At the r2SCAN on HSE06 geometries level, substitutional Ti on the Si site adjacent to substitutional Al on the Si site in beta-Si3N4 (charge 0, spin 1/2, about C1 symmetry, nucleus: N with 3 Si at 1.74 to 1.76 Å, 2.86 Å from the atom with the most spin) (remark: in a test radical the isotropic part was over 25% off the all-electron value) shows an isotropic ¹⁴N hfcc of 7.41 MHz and a ¹⁴N dipolar HFCC A_dip (A∥ = A_iso + 2A_dip) of 5.65 MHz. According to rev-vdW-DF2, an antiparallel bilayer of Bi2Te3 in AbCaB CbAcB stacking (registry given bottom first, anions in caps) (remark: not checked against measurements; sensitive to the choice of valence shells) has an interlayer distance between facing atomic planes of 2.905 Å.